Q: What does DFT (PBE) give for Cu<sub>2</sub>MnSiS<sub>4</sub> (Pmn2<sub>1</sub>, No. 31)?
A: The total magnetic moment per atom is 0.0 μB/atom.

Q: What does DFT (r2SCAN) give for Nb<sub>2</sub>VCoP<sub>2</sub> (Pmc2<sub>1</sub>, No. 26)?
A: The total magnetic moment per atom is 0.0 μB/atom.

Q: What does r2SCAN+U give for Ni<sub>3</sub>MnCl<sub>8</sub> (R-3m, No. 166) (remark: the magnetic order is undecided)?
A: The total magnetic moment per atom is 0.0 μB/atom.

Q: What does r2SCAN+U give for Fe<sub>2</sub>Mo<sub>3</sub>O<sub>8</sub> (R3m, No. 160)?
A: The total magnetic moment per atom is 0.0 μB/atom.

Q: What does rev-vdW-DF2 give for hafnium silicon telluride (P4/nmm, No. 129)?
A: The total magnetic moment per atom is 0.0 μB/atom.

Q: What does DFT (r2SCAN) give for Na<sub>4</sub>CaO<sub>3</sub> (P-1, No. 2)?
A: The total magnetic moment per atom is 0.0 μB/atom.

Q: What does DFT (r2SCAN) give for RhAl<sub>2</sub> (P4/mmm, No. 123)?
A: The total magnetic moment per atom is 0.0 μB/atom.

Task: estimate the DFT (r2SCAN) result for ZnAuGaO3 (R3m).
Answer: total magnetic moment per atom 0.0 μB/atom